## In4GaAsSb4 (Imm2), neutral antimony vacancy (V_Sb) (site 3 of 4), 30-atom simulation cell
DFT-LDA results
calculated energy of the lowest unoccupied state relative to the highest occupied state: 0.000 eV

## SrSn5Te6 (C2/m), Al substituting for Sn (site 3 of 3), 1 in 15
optB88-vdW results
calculated energy of the lowest unoccupied state relative to the highest occupied state: 0.000 eV

## ReSTe (F-43m)
r²SCAN+SOC results
calculated energy of the lowest unoccupied state relative to the highest occupied state: 0.121 eV

## CdHgSTe (I212121), substitutional aluminum impurity at the mercury site (Al_Hg), substituted fraction x = 1/8
DFT (PBEsol) results
calculated energy of the lowest unoccupied state relative to the highest occupied state: 0.000 eV

## open-framework Si (Si24) (Cmcm), substitutional sodium atom (Na_Si) (site 2 of 3), substituted fraction x = 1/36
BEEF-vdW results
calculated energy of the lowest unoccupied state relative to the highest occupied state: 0.111 eV

## Ca2CdI6 (P-31m), neutral calcium interstitial (Ca_i), 27-atom simulation cell
DFT-LDA results
calculated energy of the lowest unoccupied state relative to the highest occupied state: 0.000 eV

## Ga7P3As3Sb (Cm), neutral gallium vacancy (V_Ga) (site 6 of 7), 42-atom simulation cell
HISS results
calculated energy of the lowest unoccupied state relative to the highest occupied state: 0.000 eV

## PdSe2 (Pbca), Mn substituting for Pd, 1 in 8
HSE06 hybrid DFT results
calculated energy of the lowest unoccupied state relative to the highest occupied state: 0.000 eV

## Ga2S2Te (I41md), substitutional phosphorus impurity at the sulfur site (P_S), substituted fraction x = 1/12
HSE12s results
calculated energy of the lowest unoccupied state relative to the highest occupied state: 0.000 eV

## Na3MoO3F3 (R3), neutral fluorine vacancy (V_F), 30-atom simulation cell
DSH results
calculated energy of the lowest unoccupied state relative to the highest occupied state: 4.158 eV
total magnetic moment per cell: 1 μ_B

## In4NP2As (Amm2), neutral arsenic vacancy (V_As), 32-atom simulation cell
r2SCAN meta-GGA results
calculated energy of the lowest unoccupied state relative to the highest occupied state: 0.000 eV

## Li4Ti5O12 (C2/c), substitutional gallium impurity at the titanium site (Ga_Ti) (site 1 of 3), substituted fraction x = 1/10
HSE06 hybrid DFT results
calculated energy of the lowest unoccupied state relative to the highest occupied state: 2.393 eV
total magnetic moment per cell: 1 μ_B
maximum spin magnetic moment on a single atom: 0.814 μ_B

## GaI2 (C2/m), substitutional germanium impurity at the gallium site (Ge_Ga), substituted fraction x = 1/8
DFT-LDA results
calculated energy of the lowest unoccupied state relative to the highest occupied state: 0.000 eV

## rhombohedral LaAlO3, substitutional tungsten impurity at the lanthanum site (W_La), substituted fraction x = 1/8
HSE12s results
calculated energy of the lowest unoccupied state relative to the highest occupied state: 3.504 eV
total magnetic moment per cell: 3 μ_B
maximum spin magnetic moment on a single atom: 1.744 μ_B

## CsRbCdHgSb2 (P3m1), Zn substituting for Hg, 1 in 4
DFT (PBEsol) results
calculated energy of the lowest unoccupied state relative to the highest occupied state: 0.000 eV

## fergusonite LaNbO4 (C2/c), substitutional ruthenium impurity at the niobium site (Ru_Nb), 25% Ru substitution
B3PW91 results
calculated energy of the lowest unoccupied state relative to the highest occupied state: 2.104 eV
total magnetic moment per cell: 1 μ_B
maximum spin magnetic moment on a single atom: 0.667 μ_B